Compound, Symmetry, Theory, γ_RPA [J/m^2]
CaNb2Ir2, "I4/mmm, No. 139", "RPA on RPBE's orbitals, for r²SCAN+rVV10's lowest face", 1.67
Li2O, Fm-3m, "RPA on RPBE's orbitals, for r²SCAN+rVV10's lowest face", 0.63
magnesium zirconate, "R-3, No. 148", "RPA on RPBE's orbitals, for r²SCAN's lowest face", 1.08
WAl, "P4/nmm, No. 129", "RPA on RPBE's orbitals, for r²SCAN's lowest face", 1.41
IrB3, "P63/mmc, No. 194", "RPA on RPBE's orbitals, for r²SCAN's lowest face", 1.88
La2SbO, "P4/nmm, No. 129", "RPA on RPBE's orbitals, for r²SCAN's lowest face", 0.75
bismuth oxyselenide, "I4/mmm, No. 139", "RPA on RPBE's orbitals, for r²SCAN's lowest face", 0.50
ZrAl2Ge, "I4/mmm, No. 139", "RPA on RPBE's orbitals, for r²SCAN's lowest face", 1.24
Hf2TlC MAX phase, -, "RPA on RPBE's orbitals, for r²SCAN's lowest face", 1.93
BST50, "P4/mmm, No. 123", "RPA on RPBE's orbitals, for r²SCAN+rVV10's lowest face", 1.25
ZrTaN, "P4/nmm, No. 129", "RPA on RPBE's orbitals, for r²SCAN's lowest face", 2.09
AgScSe2, "P-3m1, No. 164", "RPA on RPBE's orbitals, for r²SCAN+rVV10's lowest face", 0.49